DFT results

formula; space group; functional; remark; result; experiment
BaYb2Sb2; P-3m1; r2SCAN+rVV10; -; "mean Ba Bader volume 30.9 Å^3; mean Yb Bader volume 22.0 Å^3; mean Sb Bader volume 56.7 Å^3"; -
ZrRh4Sn3; I4/mmm; r²SCAN; -; N(EF) including spin-orbit coupling 0.61 per eV per atom; -
LaSe2; I4/mmm; r2SCAN+rVV10; -; "L* 55; CIE 1976 a* coordinate 16; b* value 5; C* value in CIELAB color space 16"; -
Zr3Pd3Bi4; I-43d; r²SCAN; -; "elastic shear modulus 42.6 GPa; Young's modulus 113 GPa; transverse contraction ratio 0.33; D_calc 10.7 g/cm^3; bulk modulus of elasticity 110 GPa; universal elastic anisotropy index 0.00"; -
RhRb4SbCl12; P4/mmm; r2SCAN+rVV10; -; average electron effective mass 1.10 m_0; -
VCoRb2S4; Fddd; r2SCAN+rVV10; -; "hull distance 0.0 meV per atom; E_coh 4.20 eV per atom; D_calc 3.28 g/cm^3"; -
Fe2BiCl8; C2/m; r2SCAN+U+rVV10; -; mean atomic spin moment of iron including its induced spin density 4.5 μ_B; -
α-Be3N2; -; r²SCAN; -; "elastic shear modulus 201 GPa; Young's modulus 465 GPa; transverse contraction ratio 0.16; D_calc 2.74 g/cm^3; bulk modulus of elasticity 227 GPa; universal elastic anisotropy index 0.03"; density = 2.71 g/cm³ (α, cubic, theoretical)
UNiSb2; P4/nmm; r²SCAN; -; net spin moment 0.0 μ_B/atom; -
CuPtZr2; P2_1/m; r²SCAN; -; "occupation n_4d per Zr atom 3.1; occupied Zr 4d band center relative to the Fermi level -2.43 eV; occupation n_5d per Pt atom 8.8; occupied Pt 5d band center relative to the Fermi level -4.39 eV; occupation n_3d per Cu atom 9.6; occupied Cu 3d band center relative to the Fermi level -3.57 eV"; -
Tm2SiO5; P21/c; HSE06; 4f levels left out; computed smallest valence-to-conduction band separation at the same k-point 6.79 eV; -
Li2SrMgCl6; R3; r²SCAN; -; "valence-band hole effective mass within the ab plane 12 m_0; mh* (∥ c) 2.8 m_0"; -
Y4RhAg3; P4/mmm; r²SCAN; -; "reflectance (λ = 450 nm) 37 %; reflectance (λ = 550 nm) 40 %; reflectance (λ = 633 nm) 49 %; reflectance (λ = 650 nm) 52 %"; -
ScHfAg; C2/m; r²SCAN; -; volume 21 Å³ per atom; -
Ti7Bi4; C2/m; r²SCAN; -; computed bandgap 0.0 eV; -
BaMg2PtAl; P4/mmm; r²SCAN; -; volume 26 Å³ per atom; -